First-principles data

crystal; system; method; remark; segregation energy from a substitutional site in bulk Ir (negative if bound) [eV]
S-doped Ir Σ5 (310)[001] symmetric tilt grain boundary (fcc); most open Ir substitutional site, solute coverage 1/0.94 nm⁻²; r2SCAN; this method missed its lab check; -1.49